Computed values

formula, symmetry, case, functional, result
cubic MnCoZn₆, Fm3̄m, -, MACE-MPA-0 (machine-learned potential), volume 13.5 A^3/atom
NiPd2Fe, P4/mmm, "+2% biaxial strain in the (001) plane, other dimensions held", r2SCAN meta-GGA, net spin moment 1.22 μB per atom
Ta2Ir2Zn, P4/mbm, -, r2SCAN meta-GGA, ρ 16.05 g/cc; mean distance to the closest neighbouring atom 2.689 Å; a-axis lattice constant 7.553 Å; c 2.943 Å; average nearest-neighbor distance at the 6-coordinate Ta site 2.669 Å
tetragonal Fr₂NiH₄, I4/mmm, -, PET-MAD-S 1.6 (machine-learned potential), lowest optical-branch frequency at the BZ center (negative for an imaginary mode) 36.10 cm⁻¹